| formula | symmetry | functional | V/N [Å3/atom] |
|---|---|---|---|
| tetragonal Rb2Mn2OSe2 | I4/mmm, no. 139 | DFT (r2SCAN) | 23 |
| tetragonal ordered Hf0.5Zr0.5O2 | I41md, no. 109 | r²SCANh | 13 |
| tetragonal Na2PdBr6 | I4/m, no. 87 | r²SCAN+rVV10 | 28 |
| monoclinic NaAlB2O5 | P21, no. 4 | DFT (r2SCAN) | 11 |
| Hf2Pt2In | P42/mnm | DFT (r2SCAN) | 19 |
| monoclinic V(SO4)(OH) | C2/c, no. 15 | DFT (PBE) | 11 |
| Mg2Ta7H11 | C2 | DFT (r2SCAN) | 9 |
| BaCaAu2Ge2 | P-3m1 | DFT (PBE) | 25 |
| orthorhombic CaPrGa2 | Amm2, no. 38 | DFT (r2SCAN) | 27 |
| monoclinic Cs3GdI2Cl4 | C2/c, no. 15 | DFT (PBE) | 50 |
| tetragonal Ba5TlGe2 | I4/mcm, no. 140 | DFT (r2SCAN) | 41 |
| CaSmAlO4 | I4mm | r²SCAN+rVV10 | 11 |